DFT results

compound, space group, method, remark, highest Γ-point phonon frequency [cm⁻¹]
Fe₃Nb₂, "I4/mmm, tetragonal", PET-OMat-S (machine-learned potential), without LO-TO splitting, 233